First-principles data

Q: What does PBEsol ΔSCF on r2SCAN geometries give for substitutional F on the O site adjacent to substitutional Na on the Sn site (F_O–Na_Sn) in α-tin monoxide (P4/nmm) (charge 0, atom: F with 1 Na at 2.22 Å, 3 Sn at 2.33 to 2.39 Å and 4 O at 2.62 to 2.77 Å, part of the defect) (remark: such values missed their lab check, which had only other elements)?
A: The F 1s core-level binding energy shift relative to substitutional F on the O site in charge state +1 is -0.34 eV.

Q: What does r2SCAN ΔSCF on r2SCAN+rVV10 geometries give for an F atom (bonded to C; one of 5 alike) of intact adsorbed hexafluoroacetylacetone (enol) on HfO2 (amorphous, 6.7 surface OH per nm²) (at a coverage of 0.84/nm²) (remark: not checked against measurements; one small patch, and a learned potential made the glass; at best metastable, as a reacted form is lower; a bond of the surface opens)?
A: The F 1s chemical shift relative to F bonded to C in gas-phase Hhfac, mean over 5 alike atoms is -1.52 eV, the initial-state part of the F 1s shift (relative to F bonded to C in gaseous Hhfac, a mean over 5 such atoms) is -0.42 eV and the final-state (screening) part of the F 1s shift (relative to F bonded to C in gaseous Hhfac, a mean over 5 such atoms) is -1.10 eV.

Q: What does RPBE ΔSCF on r2SCAN+rVV10 geometries give for an F atom (bonded to 3 Ta of the surface; one of 2 alike) of reacted MoF6 (split into F4Mo (on Ta) and 2 × F (on Ta)) on bare θ-TaN(0001), ending in Ta (at a coverage of 1.12/nm²) (remark: not checked against measurements; the surface is metastable, as it has a lower form; other products may be lower)?
A: The F 1s binding energy shift relative to F bonded to Mo in gas-phase MoF6 (work function of the adsorbate-free surface added) is -2.19 eV.

Q: What does HSE06 ΔSCF on r2SCAN+rVV10 geometries give for an F atom (bonded to H, and to Al of the surface) of intact adsorbed HF on AlN(0001), with three F for every four top Al atoms (coverage 1.00 per nm²) (remark: not checked against measurements; the slab has an unscreened polarization field; partly dissociated, with a bond stretched by over 18%; a bond of the surface opens)?
A: The F 1s XPS chemical shift referenced to the F atom bonded to H in the free HF molecule is -1.37 eV.